Computed values

At the GGA-PBE level, tetragonal Cu<sub>2</sub>FCl (P4/mmm, no. 123) shows a calculated band gap of 0.00 eV.
According to GGA-PBEsol, a 2D sheet of AgBiCl<sub>4</sub> (remark: doubtful) has a hole mass (harmonic mean over directions) of 1.336 m_e.
At the PET-MAD-S 1.6 (machine-learned potential) level, orthorhombic YNbSi<sub>2</sub> (Pmn2<sub>1</sub>, no. 31) shows a shear modulus (Hill average) of 78.29 GPa and a Young's modulus (Hill average) of 192.2 GPa.
At the r²SCAN level, monoclinic Li<sub>4</sub>Ti<sub>5</sub>Mn<sub>3</sub>O<sub>16</sub> (Cm, no. 8) shows a magnetic moment of 0.18 μB per atom.